Calculations on a Tc substitutional on Mg (TcMg) in Mg1 O1 (charge 0, spin 1/2, about D4h symmetry, nucleus: O with 5 Mg at 2.07 to 2.12 Å and 1 Tc at 2.15 Å, 2.15 Å from the atom with the most spin, mean of 4 alike) with r2SCAN on HSE06 geometries (remark: in a test radical the isotropic part was over 25% off the all-electron value) yield an isotropic ¹⁷O hyperfine coupling a of -5.10 MHz and an axial ¹⁷O hyperfine coupling b (A∥ = a + 2b) of -6.01 MHz.
Calculations on Ti on Hf's site in HfO2 (space group Pca21) (charge +1, spin 1/2, about C1 symmetry, nucleus: O with 3 Hf at 2.02 to 2.19 Å, 5.06 Å from the atom with the most spin) with r2SCAN on HSE06 geometries (remark: a lower, rearranged state exists; the electron may be partly the host's own; in a test radical the isotropic part was over 25% off the all-electron value) yield an isotropic ¹⁷O hyperfine coupling a of -4.06 MHz and an axial ¹⁷O hyperfine coupling b (A∥ = a + 2b) of -3.92 MHz.